First-principles data

ZrNi4Cu (#216)
functional: WC
density of states within about 0.4 eV of the Fermi level: 0.726 states/eV per atom

Ti2MoSi2 (#127), W_Mo, 1 in 6
functional: DFT (PBEsol)
density of states within about 0.4 eV of the Fermi level: 0.496 states/eV per atom

YbH2O2Cl(010) slab (#11), 5.3 Å film
functional: DFT (PBEsol)
remark: doubtful: the average over energy may be far from the value at the Fermi level itself, and can even change the other way
density of states within about 0.2 eV of the Fermi level: 3.224 states/eV per atom

Zr2Ru3NiSi2Ge (#38)
functional: DFT-LDA
density of states within about 0.4 eV of the Fermi level: 0.624 states/eV per atom